DFT results

Q: What does r2SCAN on r2SCAN+rVV10 geometries give for γ-InSe:Zn (R3m) with 2% of In replaced by Zn (3.4 × 10^20 cm^-3) (no SOC, bulk layered, periodic neutral dopants at the undoped r2SCAN+rVV10 lattice constants, 3m site beside 3 Se and 1 In, lower half of the layer in z) (remark: not checked against measurements; another form is close in energy, and other methods may prefer it)?
A: The number of free holes per dopant is 1.

Task: estimate the TASK on r2SCAN geometries result for Si3Ge (space group P-4m2) in which Tl replaces 6.25% of the Ge atoms (7.5×10²⁰ cm⁻³) (neutral dopants arranged periodically in an ordered alloy, fixed undoped r2SCAN cell, without spin-orbit interaction) (remark: not checked against measurements).
Answer: number of free holes per dopant 1